Simulation summary

rev-vdW-DF2 predicts that AbC/CbA-stacked SnSSe over ZrS2 (Se, Sn and S planes from the bottom up) (sites labeled bottom to top, uppercase for anions and lowercase for cations, strained to the same lattice parameter) (remark: not checked against measurements; sensitive to the choice of valence shells) has an energy relative to AbC AcB stacking of 72.60 meV per unit cell and an interlayer spacing between the facing atomic planes of 3.562 Å.

LDA gives a 180°-twisted CdCl2 bilayer with AbC CbA stacking (stacking notation starts at the bottom, capitals mark anions) (remark: not checked against measurements) an energy relative to AbC AcB stacking of 45.61 meV per unit cell and an interlayer spacing between the facing atomic planes of 3.527 Å.

optB86b-vdW predicts that an antiparallel bilayer of CdI2-type CaBr2 midway between AbC AcB and AbC BaC stacking (stacking notation starts at the bottom, capitals mark anions) (remark: not checked against measurements; sensitive to the choice of valence shells) has an energy relative to AbC AcB stacking of 15.35 meV per unit cell and an interlayer spacing between the facing atomic planes of 3.272 Å.

rev-vdW-DF2 gives a 180°-twisted MgBr2 bilayer with AbC CbA stacking (stacking notation starts at the bottom, capitals mark anions) (remark: not checked against measurements; sensitive to the choice of valence shells) an energy relative to AbC AcB stacking of 51.60 meV per unit cell and an interlayer spacing between the facing atomic planes of 3.825 Å.